Computed values

According to LDA, ordered ScIn0.75Al0.25 (space group P4/mmm) has a G of 40 GPa and a Young's modulus of 103 GPa.
At the r²SCAN+rVV10 level, Ti3TeS5 (space group P3m1) shows a G of 26 GPa and a Young's modulus of 65 GPa.
According to r2SCAN, YSc2S3 (space group P-3m1) has a G of 55 GPa and a Young's modulus of 141 GPa.
At the r²SCAN+U level, CaV5O7 (space group P21) shows a G of 88 GPa and a Young's modulus of 227 GPa.
According to r2SCAN, ordered CdSnSb1.5P0.5 (space group C2) has a G of 22 GPa and a Young's modulus of 58 GPa.
According to r²SCAN+rVV10, ordered MoTe0.5Se1.5 (space group Pbcm) has a G of 32 GPa and a Young's modulus of 77 GPa.
At the r2SCAN level, Ca3Ga2N4 (space group C2/c) shows a G of 71 GPa and a Young's modulus of 178 GPa.
According to r2SCAN, Zr3O (space group R32) has a G of 67 GPa and a Young's modulus of 173 GPa.
At the r²SCAN+rVV10 level, Nb3C2 (space group C2/m) shows a G of 127 GPa and a Young's modulus of 322 GPa.
According to r2SCAN, Fe6CoGe (space group R-3m) has a G of 85 GPa and a Young's modulus of 220 GPa.
At the r2SCAN level, ZrCr6Si6 (space group P6/mmm) shows a G of 141 GPa and a Young's modulus of 347 GPa.
At the r²SCAN+rVV10 level, WTeSe (space group C2/m) shows a G of 25 GPa and a Young's modulus of 63 GPa.
At the PBEsol level, TiTaSe (space group P4/nmm) shows a G of 50 GPa and a Young's modulus of 122 GPa.
At the r2SCAN level, L12 TiIr3 shows a G of 182 GPa and a Young's modulus of 459 GPa.
At the r²SCAN+rVV10 level, La4SiO2 (space group R-3m) shows a G of 20 GPa and a Young's modulus of 53 GPa.
At the r²SCAN+rVV10 level, AsTeSe3 (space group P21/m) shows a G of 14 GPa and a Young's modulus of 37 GPa.
According to r2SCAN, Ge2MoO5 (space group P21/c) has a G of 8 GPa and a Young's modulus of 20 GPa.
According to r²SCAN+rVV10, CsAgTe2 (space group C2/m) has a G of 8 GPa and a Young's modulus of 22 GPa.
At the r²SCAN+rVV10 level, FeCo3Ge (space group Cmcm) shows a G of 101 GPa and a Young's modulus of 259 GPa.
At the r2SCAN level, MnRuGe (space group C2/m) shows a G of 65 GPa and a Young's modulus of 172 GPa.
According to r²SCAN+U, Mn3Fe4V6O24 (space group P-1) has a G of 44 GPa and a Young's modulus of 114 GPa.
At the r2SCAN level, C15 LuFe2 (space group Fd-3m) shows a G of 26 GPa and a Young's modulus of 71 GPa.
At the r2SCAN level, Sc5Pd2 (space group Cccm) shows a G of 24 GPa and a Young's modulus of 66 GPa.
At the r²SCAN+rVV10 level, Sc4Ru3Ga (space group R-3m) shows a G of 54 GPa and a Young's modulus of 143 GPa.
According to r2SCAN, SrAlGeF (space group P4/nmm) has a G of 35 GPa and a Young's modulus of 87 GPa.
At the r²SCAN+rVV10 level, AuGeTe (space group Pmn21) shows a G of 14 GPa and a Young's modulus of 38 GPa.
At the r2SCAN level, CuHg2AlSe4 (space group I-4) shows a G of 21 GPa and a Young's modulus of 56 GPa.
According to r2SCAN, Tm2Ir9B6 (space group P6/mmm) has a G of 139 GPa and a Young's modulus of 355 GPa.
At the r²SCAN+rVV10 level, stibnite Sb2S3 (space group Pnma) shows a G of 17 GPa and a Young's modulus of 42 GPa.
At the r2SCAN level, Y2PtSe (space group P63/mmc) shows a G of 38 GPa and a Young's modulus of 99 GPa.
According to r²SCAN+U, Cu3Mo2O9 (space group P-1) has a G of 26 GPa and a Young's modulus of 65 GPa.
According to r2SCAN, CoNi8 (space group I4/mmm) has a G of 111 GPa and a Young's modulus of 285 GPa.